Simulation summary

crystal & functional & result \\
\hline
titanium digermanide on a germanium (111) substrate & r2SCAN with HSE06 band edges & Schottky barrier Φ_n 0.603 eV; Schottky barrier Φ_p 0.0501 eV \\
P6/mmm TaB2(0001) on P6/mmm Li3N(10-10) & r2SCAN+rVV10 & closest atomic contact across the interface 1.88 angstrom; interface dipole Δ 3.21 eV \\